Relaxed structures from a DFT study of interstitial O near the interface of amorphous HfO2 on amorphous InGaZn4O7

They can include metastable forms and reference structures, such as a clean host or a free molecule. Learned potentials proposed many of the starting structures, and made any amorphous part.

A periodic cell (Ga11Hf40In11O158Zn44, charge -2), relaxed in HSE06:
264
Lattice="11 0 0 0 11 0 0 0 26.5684" pbc="T T T"
O 4.309 8.567 0.162
O 10.94 7.06 0.53
O 2.937 6.41 0.614
O 7.808 2.26 0.676
In 1.553 2.479 0.82
O 9.749 9.406 0.911
Zn 0.164 10.759 1.061
Zn 7.319 6.994 1.153
O 6.588 8.791 1.164
Zn 5.907 1.895 1.308
O 6.135 5.44 1.322
O 1.292 4.437 1.429
O 5.258 0.08 1.484
Zn 2.8 8.294 1.472
O 1.885 9.948 1.492
In 7.935 10.249 1.742
O 10.897 1.638 1.916
Ga 9.102 2.281 2.009
Zn 4.376 5.923 1.957
Zn 3.394 0.027 2.126
Zn 10.163 7.82 2.199
O 2.66 1.808 2.442
O 5.496 3.066 2.744
Zn 6.945 4.298 2.693
O 8.894 3.93 2.76
O 8.444 7.093 2.798
Zn 5.437 8.957 2.791
O 4.089 7.638 2.896
O 8.571 0.773 2.967
Zn 1.45 5.079 3.202
O 3.464 5.274 3.612
Zn 0.912 1.76 3.686
In 3.723 3.109 3.749
O 0.126 6.455 3.669
O 6.95 9.765 3.736
O 10.186 9.112 3.936
O 4.136 10.321 3.899
In 9.077 5.569 4.133
Zn 9.63 0.036 4.445
O 1.704 3.469 4.401
Zn 5.789 0.194 4.45
Zn 8.232 8.577 4.533
O 7.102 4.813 4.625
O 2.176 8.274 4.63
Ga 3.548 6.894 4.655
Ga 0.375 7.948 4.764
O 1.639 0.301 4.991
O 10.481 1.639 5.121
O 4.978 1.993 5.092
Ga 2.837 9.944 5.119
Zn 6.352 3.296 5.464
O 8.279 7.08 5.713
O 5.049 7.336 5.656
Zn 1.098 4.58 5.93
O 10.076 4.904 5.887
Zn 6.514 6.089 6.041
O 8.769 10.336 6.085
Zn 9.632 3.017 6.2
O 2.433 6.036 6.242
Ga 0.989 1.3 6.429
O 5.947 10.829 6.449
O 0.083 7.899 6.58
O 7.764 2.389 6.741
Zn 5.358 8.923 6.734
Zn 4.563 1.256 6.813
O 5.379 4.502 6.887
O 3.334 9.448 6.88
Ga 7.636 0.48 6.953
O 0.589 3.019 7.065
In 9.492 6.514 7.334
Zn 10.137 9.559 7.266
O 2.748 1.122 7.417
Zn 3.731 5.277 7.525
Zn 2.031 7.684 7.503
O 0.115 0.227 7.685
O 7.68 5.467 8.046
In 6.598 3.635 8.407
O 6.351 8.317 8.35
Ga 2.634 10.489 8.426
O 5.223 2.031 8.508
O 9.386 8.4 8.727
O 7.697 0.258 8.761
Zn 0.675 3.904 8.786
O 10.712 5.598 8.776
O 3.517 6.897 8.835
O 1.516 9.068 8.854
O 2.647 4.175 8.956
Zn 3.268 2.33 9.174
Ga 0.244 0.935 9.379
Zn 4.628 8.382 9.445
Zn 5.732 0.541 9.609
In 6.749 6.463 9.596
O 4.177 10.271 9.583
O 10.654 2.584 9.817
In 7.701 9.347 9.793
O 2.021 0.781 9.86
O 5.368 4.92 10.044
In 10.929 8.952 10.212
Zn 8.267 1.349 10.433
O 7.364 3.115 10.404
O 10.137 10.884 10.372
In 3.337 5.543 10.464
Ga 10.274 5.953 10.492
O 6.068 8.005 10.84
O 8.427 6.137 10.897
O 4.05 2.11 11.038
O 0.484 7.182 11.106
O 6.895 10.996 11.087
Zn 5.558 3.355 11.344
In 3.328 0.004 11.521
O 8.922 8.888 11.478
Zn 8.425 4.273 11.608
O 10.432 4.568 11.716
Zn 10.756 2.623 11.76
O 3.703 6.978 12.037
O 1.61 9.851 11.969
O 2.307 4.655 12.088
Zn 2.037 7.999 12.174
Zn 9.468 10.618 12.23
O 9.079 1.594 12.295
Zn 2.728 2.706 12.374
Zn 8.304 7.415 12.548
Ga 5.175 7.982 12.542
O 4.723 9.764 12.58
Zn 6.383 10.804 12.939
O 1.016 1.866 12.973
Zn 0.58 5.475 13.07
O 5.151 4.042 13.152
O 6.537 7.07 13.416
O 3.724 0.948 13.465
O 8.182 4.12 13.533
Zn 3.487 5.109 13.646
Zn 1.067 10.886 13.698
O 6.537 1.64 13.781
Ga 8.263 2.294 13.848
O 1.405 7.154 13.795
O 9.551 6.696 13.89
O 10.216 9.987 13.889
Zn 6.498 5.119 13.952
O 7.174 9.624 14.298
O 2.945 3.216 14.362
Zn 10.762 8.142 14.353
O 10.937 4.303 14.628
Zn 4.094 10.289 14.614
Hf 4.798 2.251 14.67
O 4.524 8.243 14.741
O 2.204 9.758 14.917
Hf 1.131 2.718 14.98
O 9.29 1.547 15.172
Hf 9.284 5.29 15.344
O 3.098 5.789 15.439
Hf 2.599 7.751 15.445
Hf 8.754 10.345 15.388
Hf 6.509 7.88 15.542
O 0.967 0.882 15.59
O 7.268 5.927 15.591
O 4.799 0.729 16.029
O 5.065 3.808 15.999
O 8.478 8.384 16.139
O 8.18 3.788 16.187
O 0.667 7.998 16.182
O 7.58 0.456 16.597
O 10.264 10.035 16.642
O 1.879 3.313 16.776
Hf 1.324 10.304 16.87
O 5.39 6.608 17.016
O 5.882 9.137 17.027
Hf 3.378 4.663 17.124
O 9.85 6.089 17.099
Hf 8.744 2.119 17.201
O 2.932 8.801 17.212
Hf 6.584 4.698 17.334
Hf 10.118 8.088 17.496
Hf 5.874 0.113 17.701
O 10.313 3.558 17.863
O 1.939 0.744 18.061
O 7.154 2.789 18.222
Hf 4.506 7.958 18.214
O 10.124 1.087 18.324
O 2.995 6.265 18.325
Hf 0.894 2.34 18.493
O 4.869 4.266 18.468
O 7.702 5.715 18.648
O 0.348 9.446 18.664
O 8.778 8.687 18.973
O 4.762 9.904 19.004
O 7.473 0.264 19.084
Hf 9.576 5.117 19.093
O 5.089 1.49 19.229
O 2.297 3.845 19.169
O 0.319 6.916 19.312
Hf 9.374 10.646 19.596
O 5.69 7.481 19.874
O 8.779 3.511 20.047
Hf 4.163 3.238 20.061
Hf 1.848 5.71 20.077
Hf 7.215 2.021 20.315
Hf 7.685 7.796 20.407
Hf 1.075 8.801 20.4
O 0.621 2.01 20.486
O 2.776 7.596 20.637
O 2.413 10.34 20.566
Hf 4.376 10.997 20.594
O 10.93 4.713 20.677
O 8.979 1.097 20.899
O 8.929 6.376 20.9
O 5.875 3.466 21.03
O 10.887 10.362 21.076
O 3.328 1.689 21.163
O 3.531 4.956 21.176
O 8.371 9.57 21.355
O 6.146 0.6 21.53
Hf 9.968 2.778 21.532
Hf 4.711 7.474 21.714
Hf 1.575 0.747 21.817
O 10.939 7.987 22.047
O 4.717 9.515 21.967
O 6.708 8.086 22.231
O 7.954 2.825 22.32
O 1.395 5.939 22.286
Hf 10.212 5.925 22.434
O 5.777 5.931 22.61
O 10.849 1.142 22.937
O 1.708 3.213 22.911
Hf 6.535 4.09 22.906
Hf 9.843 10.014 22.904
Hf 6.606 10.165 22.867
O 1.65 9.705 22.99
O 10.315 3.981 23.145
Hf 2.92 4.645 23.111
O 3.554 7.269 23.353
Hf 1.513 7.705 23.448
O 8.296 5.561 23.459
O 4.596 3.46 23.557
O 8.274 0.049 23.653
O 2.406 0.973 23.75
O 8.778 8.4 23.852
Hf 7.108 7.127 24.126
O 5.827 0.658 24.414
O 10.922 6.75 24.441
Hf 0.541 2.46 24.472
O 5.972 8.888 24.542
O 10.797 9.694 24.745
Hf 4.078 1.87 24.824
O 7.157 3.524 24.841
Zn 9.12 4.112 24.79
O 2.427 5.671 24.815
O 9.571 2.095 25.028
Hf 1.864 10.419 24.974
Hf 7.755 1.467 25.203
O 5.598 6.124 25.246
O 2.133 8.396 25.265
O 2.386 2.91 25.537
Hf 3.881 7.135 25.457
O 10.961 4.1 25.685
Hf 9.843 8.133 25.663
O 3.676 0.014 25.751
O 8.162 7.062 25.948
O 0.84 0.863 26.018
Zn 5.971 4.401 26.201
Hf 5.527 10.078 26.208
O 5.009 2.705 26.342
O 7.463 10.831 26.343
Hf 1.074 5.603 26.375

A periodic cell (Ga22Hf80In22O315Zn88, charge +2), relaxed in HSE06:
527
Lattice="11 11 0 -11 11 0 0 0 26.5684" pbc="T T T"
O 4.376 8.628 0.124
O -6.594 8.625 0.154
O -0.059 7.096 0.539
O 0 18.144 0.573
O 2.96 6.463 0.655
O 2.919 17.503 0.692
O -1.287 20.488 0.849
In 1.445 2.508 0.881
O 6.79 8.947 0.872
O -4.217 8.968 0.925
O -1.283 9.459 0.882
In 1.479 13.37 0.88
Zn -3.643 7.094 1.124
Zn 0.205 10.688 1.117
Zn -3.633 18.081 1.089
Zn 0.164 21.771 1.056
O -4.826 5.543 1.317
O -4.811 16.537 1.322
O -9.1 9.996 1.444
Zn 5.894 12.779 1.416
O 1.224 15.394 1.396
O 1.277 4.471 1.484
Zn 2.885 8.336 1.478
Zn -8.109 8.399 1.513
O -5.815 10.99 1.508
O 5.162 10.96 1.5
Zn -5.082 12.806 1.458
O 1.883 9.909 1.634
In -2.986 10.489 1.603
In 7.983 10.499 1.551
O -0.134 1.559 2.029
Zn 4.439 6.002 1.982
Zn 4.454 17.03 2.007
O -0.118 12.48 2.106
Zn -0.819 7.878 2.198
Zn 3.348 11.026 2.231
Zn -7.658 11.092 2.172
Zn -0.829 18.925 2.193
O -3.163 12.42 2.285
O 7.822 12.416 2.284
Zn -5.447 9.143 2.539
Zn 5.57 9.118 2.482
O 2.658 12.839 2.5
O -8.369 12.878 2.486
O -5.596 14.245 2.601
O 5.406 14.225 2.571
O -2.096 4.104 2.697
Zn -4.071 4.352 2.703
O -2.08 15.088 2.722
Zn -4.059 15.363 2.715
Ga -1.698 2.341 2.779
O -2.566 7.227 2.791
Ga -1.677 13.326 2.813
O -2.556 18.219 2.771
O -6.754 7.798 2.894
O 4.271 7.787 2.881
Zn 1.481 5.17 3.229
Zn 1.457 16.116 3.165
O 3.462 5.418 3.621
O -3.936 9.95 3.584
O 7.068 9.936 3.55
O 3.437 16.405 3.587
Zn 0.991 1.847 3.738
O 0.12 6.505 3.66
In 3.759 14.206 3.741
O 0.133 17.476 3.652
Zn 1.011 12.809 3.76
In -7.254 14.216 3.755
O -0.73 9.162 3.928
O -0.719 20.152 3.909
O -6.999 10.564 4.006
In -1.955 5.69 4.137
O 4.02 10.558 4.056
In -1.941 16.689 4.135
O 1.738 3.529 4.448
Zn 8.227 8.66 4.426
Zn -5.207 11.224 4.412
Zn 5.817 11.208 4.402
O 1.732 14.523 4.413
O -1.026 1.864 4.508
Zn -2.762 8.677 4.461
O -3.908 4.871 4.621
Ga 3.648 7.042 4.61
O 2.21 8.334 4.605
O -1.036 12.862 4.55
O -3.894 15.873 4.635
Ga 3.598 18.008 4.639
O 2.195 19.344 4.568
Zn 10.16 10.924 4.734
Ga 0.418 7.945 4.78
Zn -0.843 10.927 4.751
Ga 0.415 18.925 4.769
O -5.969 13.07 5.043
O 5.037 13.072 5.036
O -9.71 11.296 5.099
O 1.295 11.285 5.123
Ga -8.253 10.018 5.168
Ga 2.755 10.012 5.198
Zn -4.619 14.361 5.508
Zn 6.387 14.358 5.506
O -2.714 7.178 5.678
O -5.946 7.377 5.701
O 5.072 7.382 5.713
O -2.695 18.183 5.664
Zn 1.059 4.681 5.933
O -0.944 4.953 5.865
Zn 1.065 15.679 5.9
O -0.935 15.956 5.872
Zn -1.415 3.055 6.109
Zn -4.47 6.139 6.088
O -2.102 10.391 6.122
O 8.915 10.401 6.114
Zn -1.418 14.061 6.126
Zn -4.457 17.138 6.099
O 2.417 17.087 6.238
O 2.39 6.078 6.288
O -4.981 10.847 6.393
O 6.036 10.849 6.386
O 0.09 7.924 6.58
O 0.106 18.918 6.572
Ga 1.2 1.342 6.655
Ga 1.202 12.338 6.672
O 7.789 13.416 6.74
Zn -5.632 8.973 6.756
Zn 5.378 8.981 6.762
Zn -6.312 12.314 6.781
Zn 4.691 12.304 6.771
O -3.22 13.416 6.753
O 0.48 2.986 6.933
O -7.701 9.489 6.881
O 3.317 9.489 6.907
Ga 7.71 11.505 6.949
O 0.497 13.993 6.926
O -5.633 15.504 6.9
O 5.371 15.509 6.893
Ga -3.302 11.503 6.952
In -1.529 6.561 7.33
In -1.523 17.565 7.329
Zn -0.799 9.557 7.376
O -8.134 12.118 7.403
O 2.872 12.116 7.412
Zn -0.789 20.556 7.369
Zn 3.719 5.297 7.505
Zn 3.722 16.3 7.498
Zn 2.007 18.668 7.549
Zn 2 7.651 7.564
O 0.122 0.293 7.714
O 0.108 11.299 7.721
O -3.36 5.525 7.997
O -3.362 16.533 7.986
O -4.652 8.341 8.366
O 6.359 8.346 8.368
In -4.413 14.665 8.434
In 6.59 14.665 8.431
Ga -8.328 10.46 8.472
Ga 2.678 10.452 8.485
O -5.753 13.027 8.514
O 5.256 13.025 8.504
Zn 0.65 3.89 8.732
O -0.317 5.572 8.743
Zn 0.654 14.888 8.724
O -0.313 16.569 8.739
O -1.591 19.386 8.747
O -1.602 8.384 8.754
O 1.464 9.089 8.843
O -3.294 11.259 8.759
O 7.716 11.264 8.755
O 1.466 20.094 8.838
O 2.617 4.151 8.913
O 3.503 6.897 8.864
O 2.623 15.15 8.893
O 3.49 17.897 8.851
Zn -7.671 13.359 9.219
Zn 3.334 13.355 9.21
Ga 0.256 0.922 9.448
Zn -6.362 8.355 9.468
Zn 4.645 8.357 9.472
Ga 0.257 11.918 9.457
In -4.253 6.461 9.615
O -6.803 10.25 9.599
O 4.205 10.251 9.611
Zn -5.253 11.532 9.616
Zn 5.755 11.535 9.616
In -4.251 17.466 9.611
O -0.304 2.59 9.818
In -3.291 9.343 9.802
In 7.722 9.348 9.797
O -8.943 11.778 9.831
O 2.058 11.772 9.834
O -0.291 13.592 9.821
O -5.639 15.909 10.037
O 5.352 15.907 10.028
In -0.065 8.936 10.289
In -0.053 19.942 10.292
O -0.871 10.867 10.392
O 10.131 10.872 10.389
Zn -2.746 12.359 10.432
Zn 8.262 12.366 10.433
O -3.631 14.13 10.406
O 7.371 14.133 10.408
In 3.304 16.511 10.447
In 3.312 5.517 10.46
Ga -0.726 5.927 10.471
Ga -0.717 16.927 10.467
O -2.572 6.124 10.889
O -4.941 7.985 10.861
O 6.073 7.994 10.861
O -2.565 17.126 10.878
O 4.077 13.094 11.044
O 0.513 7.133 11.083
O -4.093 10.982 11.093
O 6.918 10.984 11.091
O -6.926 13.097 11.053
O 0.526 18.131 11.073
Zn -5.431 14.358 11.366
Zn 5.571 14.357 11.357
O -2.075 8.868 11.491
In -7.671 10.989 11.531
In 3.334 10.991 11.536
O -2.061 19.868 11.485
Zn -2.578 4.277 11.646
Zn -2.572 15.277 11.631
O -0.58 4.563 11.723
O -0.576 15.565 11.721
Zn -0.236 2.635 11.773
Zn -0.228 13.637 11.776
O -9.401 9.816 11.936
O 1.603 9.825 11.947
O 2.303 4.619 12.086
O 3.706 6.932 12.061
O 2.299 15.605 12.071
O 3.704 17.908 12.074
Zn 2.052 7.972 12.169
Zn -1.582 10.622 12.235
Zn 9.419 10.625 12.233
Zn 2.053 18.965 12.172
O -1.918 12.607 12.282
O 9.082 12.609 12.294
Zn -8.258 13.685 12.399
Zn 2.755 13.682 12.408
Zn -2.705 18.394 12.541
Zn -2.712 7.392 12.553
Ga -5.838 7.951 12.562
Ga 5.165 7.961 12.554
O -6.299 9.736 12.583
O 4.711 9.747 12.594
Zn -4.641 10.784 12.936
Zn 6.373 10.79 12.935
O 1.018 1.848 12.978
O 1.024 12.854 12.99
Zn 0.559 5.462 13.075
Zn 0.554 16.462 13.078
O -5.859 15.021 13.173
O 5.145 15.014 13.162
O -4.477 7.032 13.432
O 6.531 7.046 13.422
O -7.285 11.941 13.459
O 3.721 11.954 13.458
O -2.823 4.113 13.575
Zn 3.48 5.114 13.634
O -2.821 15.114 13.558
Zn 3.495 16.136 13.588
Zn -9.957 10.876 13.689
Zn 1.039 10.879 13.696
O 1.385 7.14 13.781
O -4.469 12.621 13.773
O 6.546 12.619 13.781
Ga -2.745 13.282 13.835
O 1.377 18.137 13.781
O -1.467 6.678 13.899
O -0.807 9.986 13.879
Ga 8.269 13.282 13.858
O -1.462 17.676 13.889
O -0.806 20.991 13.879
Zn -4.52 5.087 13.992
Zn -4.51 16.102 13.963
Zn -0.261 8.136 14.324
O -3.858 9.594 14.29
O 7.156 9.602 14.291
Zn -0.267 19.14 14.328
O 2.948 3.208 14.407
O 2.963 14.218 14.426
O -0.075 4.286 14.646
Zn -6.939 10.265 14.604
Zn 4.064 10.272 14.609
O -6.506 8.22 14.74
O 4.498 8.221 14.743
Hf -6.203 13.237 14.67
Hf 4.813 13.24 14.669
O -0.072 15.287 14.656
O -8.833 9.735 14.901
O 2.17 9.752 14.915
Hf 1.125 2.703 14.983
Hf 1.139 13.711 14.988
O -1.727 12.533 15.166
O 9.293 12.546 15.192
Hf -1.728 5.271 15.354
O 3.086 5.771 15.446
Hf 2.562 7.731 15.426
Hf -2.281 10.334 15.364
Hf 8.731 10.35 15.369
Hf -1.724 16.283 15.355
O 3.112 16.776 15.402
Hf 2.557 18.727 15.426
Hf -4.523 7.851 15.529
Hf 6.494 7.862 15.516
O -3.745 5.91 15.628
O -10.035 11.872 15.601
O 0.95 11.886 15.618
O -3.743 16.911 15.608
O -6.239 11.696 16.017
O 4.765 11.706 16.023
O -5.913 14.776 16.035
O 5.132 14.787 16.021
O -2.556 8.365 16.121
O -2.538 19.366 16.109
O 0.625 7.968 16.162
O -2.81 14.789 16.234
O 0.622 18.961 16.164
O -2.811 3.783 16.257
O 7.524 11.479 16.55
O -0.776 10.021 16.619
O -3.472 11.459 16.558
O -0.769 21.023 16.622
O 1.814 3.32 16.814
O 1.828 14.328 16.826
Hf -9.708 10.291 16.861
Hf 1.282 10.29 16.867
O -5.642 6.566 17.03
O 5.368 6.565 17.013
O -5.159 9.096 17.019
O 5.866 9.106 17.01
Hf 3.374 4.629 17.11
O -1.196 6.041 17.148
Hf 3.398 15.629 17.053
O -8.128 8.775 17.203
O 2.879 8.766 17.209
Hf -2.268 13.076 17.179
Hf 8.716 13.08 17.231
O -1.196 17.051 17.157
Hf -4.431 15.715 17.347
Hf -4.416 4.728 17.378
Hf -0.94 8.058 17.443
Hf -0.936 19.072 17.453
Hf -5.172 11.05 17.653
Hf 5.841 11.074 17.66
O -0.766 14.513 18.04
O -0.76 3.514 18.07
O -9.068 11.703 18.081
O 1.903 11.708 18.097
Hf -6.571 7.924 18.202
Hf 4.465 7.929 18.178
O -0.862 1.045 18.306
O 2.968 6.21 18.323
O -0.889 12.045 18.311
O -3.781 13.819 18.286
O 7.237 13.882 18.347
O 2.944 17.196 18.259
Hf 0.898 2.302 18.515
Hf 0.889 13.321 18.524
O -6.13 15.244 18.498
O 4.856 15.245 18.477
O 0.281 9.407 18.65
O -3.359 16.79 18.736
O 0.289 20.424 18.658
O -3.33 5.835 18.776
O -2.257 8.658 18.937
O -2.282 19.686 18.915
O -6.287 9.875 18.981
O 4.731 9.879 18.966
O -3.54 11.227 19.018
O 7.492 11.304 19.009
O 2.31 3.779 19.221
Hf -1.454 5.085 19.194
O -5.91 12.477 19.229
O 5.076 12.489 19.213
Hf -1.497 16.082 19.16
O 2.285 14.773 19.266
O 0.32 6.869 19.37
O 0.349 17.911 19.393
Hf -1.655 10.603 19.558
Hf 9.36 10.614 19.569
O -5.37 7.408 19.821
O 5.615 7.425 19.835
Hf 1.883 16.693 20.033
Hf 1.855 5.668 20.07
Hf -6.843 14.218 20.083
Hf 4.169 14.222 20.072
Hf -3.831 12.947 20.232
Hf -3.351 7.623 20.255
Hf 7.639 7.695 20.279
Hf 7.192 12.983 20.317
O -2.404 14.613 20.35
O -2.363 3.628 20.399
Hf 1.035 8.729 20.352
Hf 1.067 19.76 20.355
O 0.627 1.981 20.529
O 2.377 10.271 20.537
Hf 4.337 10.963 20.545
O 0.566 12.99 20.538
O 2.825 18.612 20.496
O 2.747 7.561 20.619
O -8.603 10.309 20.575
Hf -6.644 10.963 20.57
O -0.057 4.654 20.727
O -0.095 15.671 20.716
O -1.998 6.386 20.92
O -2.069 12.109 20.852
O 8.971 12.115 20.86
O -1.992 17.427 20.851
O -0.145 10.334 21.061
O -5.106 14.365 21.111
O 5.874 14.408 21.112
O 3.611 16.073 21.113
O -0.127 21.326 21.069
O 3.558 4.973 21.188
O 3.282 12.637 21.159
O -7.673 12.657 21.199
O -2.673 9.498 21.317
O 8.333 9.514 21.298
O -4.828 11.506 21.447
O 6.138 11.509 21.422
Hf -0.99 2.72 21.57
Hf -6.324 7.402 21.632
Hf -1.073 13.732 21.576
Hf 4.66 7.401 21.665
Hf -9.421 11.696 21.847
Hf 1.543 11.665 21.77
O -6.252 9.439 21.909
O 4.692 9.447 21.899
O -4.294 7.902 22.141
O -0.071 7.995 22.077
O 6.692 7.978 22.149
O -0.081 19.007 22.102
O 1.385 5.953 22.307
Hf -0.705 16.909 22.331
O 1.434 17.03 22.255
Hf -0.775 5.869 22.447
O -5.424 5.843 22.685
O 5.697 5.882 22.651
Hf -4.334 9.982 22.655
Hf 6.589 10.034 22.695
O 7.827 13.516 22.681
Hf 9.853 9.88 22.849
O -3.043 13.602 22.765
Hf -1.13 9.831 22.853
Hf -4.512 15.075 22.912
O -0.166 1.142 22.955
O 1.716 3.293 23.012
O -9.3 9.728 23.02
O 1.625 9.749 22.998
O -0.153 12.227 22.973
O 1.917 14.467 22.988
Hf 6.568 15.076 22.956
Hf 2.94 4.716 23.141
Hf 3.196 15.899 23.116
O -0.745 3.942 23.199
O -0.619 14.959 23.212
O -2.754 16.557 23.266
O 3.516 18.243 23.345
O -2.799 5.51 23.382
O 3.534 7.271 23.359
Hf 1.505 7.717 23.47
Hf 1.484 18.741 23.5
O -2.694 10.947 23.569
O 8.254 10.893 23.566
O -6.394 14.503 23.641
O 4.659 14.504 23.661
O -2.226 8.311 23.808
O -8.661 12.027 23.806
O 2.289 12.084 23.758
O -2.21 19.315 23.837
Hf -3.919 7.078 24.119
Hf 7.08 7.101 24.09
O 5.697 11.645 24.238
O -5.203 11.74 24.246
Hf 0.757 13.555 24.287
Hf 0.535 2.453 24.503
O -0.078 6.722 24.457
O -4.937 8.939 24.479
O 6.037 8.904 24.483
O -0.04 17.673 24.52
Hf -3.384 12.497 24.643
Zn -2.037 15.396 24.642
O -0.223 9.639 24.718
Hf 7.741 12.516 24.652
O -0.167 20.592 24.697
Hf 4.069 12.907 24.84
Zn -1.862 4.123 24.914
O 2.432 5.692 24.865
Hf -6.969 12.937 24.891
O 2.462 16.672 24.9
Hf -9.13 10.442 25.011
Hf 1.827 10.44 24.977
O -3.809 14.593 24.955
O 7.19 14.599 24.976
O -1.465 2.085 25.107
O -5.437 6.146 25.271
O 5.587 6.142 25.258
O 2.134 8.429 25.276
O -1.271 13.263 25.345
O 2.172 19.42 25.297
Hf -7.118 7.192 25.497
Hf 3.884 7.169 25.476
O 2.394 2.914 25.649
O 2.305 13.944 25.632
Hf -1.16 19.076 25.644
O -0.02 4.097 25.738
Hf -1.165 8.087 25.652
O -7.278 11.027 25.703
O 3.647 11.038 25.705
O -0.428 15.259 25.816
O -2.823 6.979 25.905
O -2.784 17.895 25.874
O 0.817 0.87 26.046
Hf -5.41 10.173 26.101
Hf 5.54 10.188 26.057
O 0.847 11.79 26.105
O -3.645 11.367 26.305
O 7.257 11.394 26.309
Zn -5.079 15.424 26.269
Zn 5.906 15.411 26.265
Hf 1.087 5.622 26.42
O -5.848 13.61 26.379
O 5.07 13.621 26.372
O -0.848 14.036 26.451
Hf 1.151 16.694 26.468
